DFT results

- the aqueous equilibrium [GaCl3(H2O)] + Cl⁻ ⇌ [GaCl4]⁻ + H2O: r2SCAN-D4/SMD//B3LYP-D4 with 12 explicit outer waters (remark: the same calculation in ωB97M-V/SMD missed its lab check; the method's mean absolute error on like measurements is 1.9 log units) common logarithm of the equilibrium binding constant at 25 °C -5.3
- the aqueous equilibrium [Al(H2O)6]³⁺ + C3H6NO2⁻ ⇌ [Al(C3H7NO2)(OH)(H2O)4]²⁺ + H2O, ligand, in any protonation state: β-alaninate: PBE0-D3(BJ)/SMD//B3LYP-D4 with no outer waters (remark: the same calculation in ωB97M-V/SMD missed its lab check; the method's mean absolute error on like measurements is 8.8 log units) common logarithm of the equilibrium binding constant at 25 °C 22.9
- ligand exchange [ZrCl(H₂O)₇]³⁺ + Cl⁻ → [ZrCl₂(H₂O)₆]²⁺ + H₂O in water: ωB97M-V/SMD//B3LYP-D4 with no outer waters (remark: this method missed its lab check; the method's mean absolute error on like measurements is 8.1 log units) common logarithm of the equilibrium binding constant at 25 °C 8.9, standard free energy of reaction (ΔG°_r, 25 °C) -50.6 kJ mol⁻¹
- formation of [AlCl₂(H₂O)₄]⁺ from [AlCl(H₂O)₅]²⁺ and Cl⁻ in water with loss of H₂O: DLPNO-CCSD(T)/CBS//B3LYP-D4 plus ωB97M-V/SMD solvation with no outer waters (remark: the same calculation in ωB97M-V/SMD missed its lab check; the method's mean absolute error on like measurements is 9.5 log units; a structure keeps a stray imaginary mode) common logarithm of the equilibrium binding constant at 25 °C 7.1
- aqueous complexation reaction [MnF₂(H₂O)₄]⁺ + F⁻ = [MnF₃(H₂O)₃]⁰ + H₂O: ωB97M-V/C-PCM//B3LYP-D4 with no outer waters (remark: the same calculation in ωB97M-V/SMD missed its lab check) common logarithm of the equilibrium binding constant at 25 °C 19.5
- [Mn(H₂O)₆]²⁺ + NH₃ = [Mn(NH₃)(H₂O)₆]²⁺ (aqueous): LC-ωPBE-D3(BJ)/SMD//B3LYP-D4 with no outer waters (remark: the same calculation in ωB97M-V/SMD missed its lab check; the method's mean absolute error on like measurements is 8.8 log units) common logarithm of the equilibrium binding constant at 25 °C -0.2
- the aqueous equilibrium [GeF5(H2O)]⁻ + F⁻ ⇌ [GeF6]²⁻ + H2O: LC-ωPBE-D3(BJ)/SMD//B3LYP-D4 with no outer waters (remark: the same calculation in ωB97M-V/SMD missed its lab check; the method's mean absolute error on like measurements is 8.8 log units) common logarithm of the equilibrium binding constant at 25 °C 16.2
- solution equilibrium Cl^- + [FeCl₅(H₂O)]^2- <=> [FeCl₆]^3- + H₂O with water as the solvent: PBE0-D3(BJ)/SMD//B3LYP-D4 with no outer waters (remark: the same calculation in ωB97M-V/SMD missed its lab check; the method's mean absolute error on like measurements is 8.8 log units) common logarithm of the equilibrium binding constant at 25 °C -4.8
- solution-phase equilibrium C₄H₄O₆²⁻ + [Fe(H₂O)₆]²⁺ ⇌ [Fe(C₄H₄O₆)(H₂O)₃]⁰ + 3 H₂O (solvent: water), ligand, in any protonation state: L-tartrate: ωB97M-V/C-PCM//B3LYP-D4 with no outer waters (remark: the same calculation in ωB97M-V/SMD missed its lab check) common logarithm of the equilibrium binding constant at 25 °C 15.1
- aqueous equilibrium [Ag(CN)2]⁻ + CN⁻ ⇌ [Ag(CN)3]²⁻, ligand, in any protonation state: cyanide: DLPNO-CCSD(T)/CBS//B3LYP-D4 plus ωB97M-V/SMD solvation with no outer waters (remark: the same calculation in ωB97M-V/SMD missed its lab check; the method's mean absolute error on like measurements is 9.5 log units) common logarithm of the equilibrium binding constant at 25 °C 0.5
- [Co(H₂O)₆]²⁺ + C₂F₃O₂⁻ = [Co(C₂F₃O₂)(H₂O)₅]⁺ + H₂O (aqueous), ligand, in any protonation state: trifluoroacetate: r2SCAN-D4/SMD//B3LYP-D4 with 12 explicit outer waters (remark: the same calculation in ωB97M-V/SMD missed its lab check; the method's mean absolute error on like measurements is 1.9 log units) common logarithm of the equilibrium binding constant at 25 °C 1.8
- complexation reaction [Zn(HO₂)₂(H₂O)₃] + HO₂⁻ → [Zn(HO₂)₃(H₂O)₂]⁻ + H₂O in water, ligand, in any protonation state: peroxide: LC-ωPBE-D3(BJ)/SMD//B3LYP-D4 with no outer waters (remark: the same calculation in ωB97M-V/SMD missed its lab check; the method's mean absolute error on like measurements is 8.8 log units) common logarithm of the equilibrium binding constant at 25 °C 7.4
- the aqueous equilibrium [Al(H2O)6]³⁺ + C5H7NO4²⁻ ⇌ [Al(C5H8NO4)(OH)(H2O)4]⁺ + H2O, ligand, in any protonation state: L-glutamate: PBE0-D3(BJ)/SMD//B3LYP-D4 with 12 explicit outer waters (remark: the same calculation in ωB97M-V/SMD missed its lab check; the method's mean absolute error on like measurements is 2.2 log units) common logarithm of the equilibrium binding constant at 25 °C 11.1
- ligand exchange reaction [Ni(H₂O)₆]²⁺ + C₂H₄N₄ → [Ni(C₂H₄N₄)(H₂O)₅]²⁺ + H₂O in water, ligand, in any protonation state: 3-amino-1,2,4-triazole: r2SCAN-D4/SMD//B3LYP-D4 with 12 explicit outer waters (remark: the same calculation in ωB97M-V/SMD missed its lab check; the method's mean absolute error on like measurements is 1.9 log units) common logarithm of the equilibrium binding constant at 25 °C 4.9
- aqueous-phase ligand substitution [Ni(H₂O)₆]²⁺ + C₉H₆NO⁻ → [Ni(C₉H₆NO)(H₂O)₄]⁺ + 2 H₂O, ligand, in any protonation state: 8-hydroxyquinolinate: PBE0-D3(BJ)/SMD//B3LYP-D4 with no outer waters (remark: the same calculation in ωB97M-V/SMD missed its lab check; the method's mean absolute error on like measurements is 8.8 log units) common logarithm of the equilibrium binding constant at 25 °C 18.9
- reaction [Co(H₂O)₆]²⁺ + C₂H₆O₂ ⇌ [Co(C₂H₆O₂)(H₂O)₄]²⁺ + 2 H₂O in aqueous solution, ligand, in any protonation state: ethylene glycol: PBE0-D3(BJ)/SMD//B3LYP-D4 with 12 explicit outer waters (remark: the same calculation in ωB97M-V/SMD missed its lab check; the method's mean absolute error on like measurements is 2.2 log units; a structure keeps a stray imaginary mode) common logarithm of the equilibrium binding constant at 25 °C 1.4
- ligand substitution in aqueous medium according to [Zn(C₂H₄NO₂)(H₂O)₄]⁺ + C₂H₄NO₂⁻ → [Zn(C₂H₄NO₂)₂(H₂O)₂] + 2 H₂O, ligand, in any protonation state: glycinate: r2SCAN-D4/SMD//B3LYP-D4 with no outer waters (remark: the same calculation in ωB97M-V/SMD missed its lab check; the method's mean absolute error on like measurements is 8.8 log units) common logarithm of the equilibrium binding constant at 25 °C 11.0
- aqueous-phase ligand substitution [Hg(H₂O)₆]²⁺ + C₂H₃O₂⁻ → [Hg(C₂H₃O₂)(H₂O)₃]⁺ + 3 H₂O, ligand, in any protonation state: acetate: ωB97M-V/C-PCM//B3LYP-D4 with no outer waters (remark: the same calculation in ωB97M-V/SMD missed its lab check) common logarithm of the equilibrium binding constant at 25 °C 13.3
- the aqueous equilibrium [Fe(H2O)6]³⁺ + C3H6NO2⁻ ⇌ [Fe(C3H7NO2)(OH)(H2O)4]²⁺ + H2O, ligand, in any protonation state: L-alaninate: ωB97M-V/C-PCM//B3LYP-D4 with no outer waters (remark: the same calculation in ωB97M-V/SMD missed its lab check) common logarithm of the equilibrium binding constant at 25 °C 36.0
- binding of HPO₄²⁻ to [Bi(H₂O)₈]³⁺ in water to give [Bi(H₂PO₄)(OH)(H₂O)₄]⁺ and 3 H₂O, ligand, in any protonation state: phosphate: LC-ωPBE-D3(BJ)/SMD//B3LYP-D4 with no outer waters (remark: the same calculation in ωB97M-V/SMD missed its lab check; the method's mean absolute error on like measurements is 8.8 log units) common logarithm of the equilibrium binding constant at 25 °C 23.4
- binding of C₃H₅NO₂S²⁻ to [In(H₂O)₆]³⁺ in water to give [In(C₃H₅NO₂S)(H₂O)₄]⁺ and 2 H₂O, ligand, in any protonation state: L-cysteinate: PBE0-D3(BJ)/SMD//B3LYP-D4 with no outer waters (remark: the same calculation in ωB97M-V/SMD missed its lab check; the method's mean absolute error on like measurements is 8.8 log units) common logarithm of the equilibrium binding constant at 25 °C 40.7
- [Ru(H₂O)₆]²⁺ + C₃H₃N₂⁻ = [Ru(C₃H₄N₂)(OH)(H₂O)₄]⁺ + H₂O (aqueous), ligand, in any protonation state: imidazole: ωB97M-V/SMD//B3LYP-D4 with no outer waters (remark: this method missed its lab check; the method's mean absolute error on like measurements is 8.1 log units) common logarithm of the equilibrium binding constant at 25 °C 16.9, standard free energy of reaction (ΔG°_r, 25 °C) -96.2 kJ mol⁻¹
- binding of C₄H₅NO₄²⁻ to [Ru(H₂O)₆]³⁺ in water to give [Ru(C₄H₅NO₄)(H₂O)₃]⁺ and 3 H₂O, ligand, in any protonation state: L-aspartate: LC-ωPBE-D3(BJ)/SMD//B3LYP-D4 with no outer waters (remark: the same calculation in ωB97M-V/SMD missed its lab check; the method's mean absolute error on like measurements is 8.8 log units) common logarithm of the equilibrium binding constant at 25 °C 44.4
- aqueous-phase ligand substitution [Cd(H₂O)₇]²⁺ + C₂H₃O₂⁻ → [Cd(C₂H₃O₂)(H₂O)₅]⁺ + 2 H₂O, ligand, in any protonation state: acetate: PBE0-D3(BJ)/SMD//B3LYP-D4 with 12 explicit outer waters (remark: the same calculation in ωB97M-V/SMD missed its lab check; the method's mean absolute error on like measurements is 2.2 log units) common logarithm of the equilibrium binding constant at 25 °C 5.0